According to LDA, ordered Ga0.5Al0.5Sb (space group P63mc) (remark: doubtful: it includes the strain energy of another functional's geometry) has a formation energy per atom of 0.08 eV/atom.
According to PBEsol, Mg4BC (space group P-3m1) (P-3m1 configuration, 0% heteroatomic pairs) has a formation energy per atom of 0.28 eV/atom.
According to r2SCAN, Rb3VSeTe3 (space group R3m) has a volumetric mass density of 3.906 g cm⁻³, a mean distance to the closest neighbouring atom of 2.763 angstrom, a length of lattice vector a of 12.48 angstrom, a c lattice constant of 7.272 angstrom and a ⟨d⟩ from the V site to its 4 NNs of 2.457 angstrom.
At the HSE06 level, Na3Ag3As2 (space group R-3m) (+3.6% uniaxial strain along [1-100], other dimensions held) shows a computed energy band gap of 0.88 eV.